1. bare W(110) surface, reaction MoCl5 → MoCl4* + Cl* at a full inhibitor layer of phenol (bound by phenol → C6H5O* + ½ H2; 2.7 per nm²), supercell area 1.48 nm², p_gas = 10 Pa: transition-state theory on rev-vdW-DF2//r2SCAN+rVV10 (remark: not checked against measurements; a higher saddle may lie on the way; other bonds change too; the inhibitors move aside, over an unknown barrier; the product can fall back, so it assumes a further step that takes 1 s; with estimated vibrations) base-10 logarithm of the per-site net rate in s⁻¹ at 250 °C, assuming no competing reactions 0.4, base-10 logarithm of the per-site net rate in s⁻¹ at 400 °C, assuming no competing reactions -1.8, base-10 logarithm of the per-site net rate in s⁻¹ at 550 °C, assuming no competing reactions -4.0